Compound	Symmetry	Case	Theory	Remark	Result
HfTiGe	P4/nmm	neutral O interstitial, 24-atom cell	DFT (PBEsol)	-	average DOS within approximately ±0.4 eV of the Fermi level 0.651 states/eV per atom
Rh₅Ir₅Fe₂	P1̄	-	r2SCAN meta-GGA	not the ground state	average DOS within approximately ±0.4 eV of the Fermi level 0.999 states/eV per atom; spin polarisation in the vicinity of the Fermi level 2.96 %; maximum local spin moment 3.179 Bohr magnetons
Bi3S4	R-3m	Se substituting for S (3-fold site), 1 in 16	HSE06+D3(BJ)	-	average DOS within approximately ±0.4 eV of the Fermi level 0.281 states/eV per atom
Zn₂RhY₃	P4/mmm	Co-for-Rh substitution (Co_Rh), 1 in 4	optB88-vdW	-	average DOS within approximately ±0.4 eV of the Fermi level 0.747 states/eV per atom; spin polarisation in the vicinity of the Fermi level -2.52 %; total magnetization of the cell 0.365 Bohr magnetons; maximum local spin moment 0.758 Bohr magnetons
Mo₃Ta₁₃	Amm2	-	vdW-DF3-opt1	-	average DOS within approximately ±0.4 eV of the Fermi level 1.142 states/eV per atom
TaNb5B8	C2	-	DFT (PBEsol)	-	average DOS within approximately ±0.4 eV of the Fermi level 0.292 states/eV per atom; excess enthalpy over a mechanical mixture of Immm Ta₃B₄ and Immm Nb₃B₄ -4.088 meV per atom
Pd6S	P-31c	Ni substituting for Pd, 1 in 36	DFT (PBEsol)	-	average DOS within approximately ±0.4 eV of the Fermi level 0.683 states/eV per atom
RuI3	P-31m	neutral I-on-Ru antisite, 24-atom cell	HSE06+D3(BJ)	-	average DOS within approximately ±0.4 eV of the Fermi level 0.175 states/eV per atom; spin polarisation in the vicinity of the Fermi level -24.57 %; total magnetization of the cell 4 Bohr magnetons; maximum local spin moment 0.826 Bohr magnetons
Mo₄W₂Nb₃	P3̄m1	Ag-for-Mo substitution (Ag_Mo) (next to 4 Nb and 4 W), 1 in 16	HSE06 hybrid DFT	-	average DOS within approximately ±0.4 eV of the Fermi level 0.447 states/eV per atom
Ag₂Pd₃Y₃	P6₃/mcm	-	HSE06 hybrid DFT	-	average DOS within approximately ±0.4 eV of the Fermi level 0.507 states/eV per atom
Sn₃AuPd₄Ba₂	P4̄m2	neutral missing Au atom (v_Au), 40-atom cell	HISS	-	average DOS within approximately ±0.4 eV of the Fermi level 0.436 states/eV per atom
Y2CdGe2	P4/mbm	Hg substituting for Cd, 1 in 6	DFT (PBEsol)	-	average DOS within approximately ±0.4 eV of the Fermi level 0.325 states/eV per atom
Mn6Co5Pt	Immm	-	DFT (PBEsol)	-	average DOS within approximately ±0.4 eV of the Fermi level 0.787 states/eV per atom; spin polarisation in the vicinity of the Fermi level 71.94 %; G_VRH 106.2 GPa; Hill-averaged Young's modulus 273.8 GPa; maximum local spin moment 2.972 Bohr magnetons; Poisson's ratio (Hill) 0.289
Ta4VC5	I4/mmm	-	GAM	-	average DOS within approximately ±0.4 eV of the Fermi level 0.424 states/eV per atom
Ga₃InN₃As	Cm	P-for-N substitution (P_N) (next to 3 Ga and 1 In), 1 in 12	DFT-LDA	-	average DOS within approximately ±0.4 eV of the Fermi level 0.079 states/eV per atom
Au₂Ca₅	P1̄	Sr-for-Ca substitution (Sr_Ca) (3-fold site), 1 in 20	HSE06 hybrid DFT	-	average DOS within approximately ±0.4 eV of the Fermi level 0.655 states/eV per atom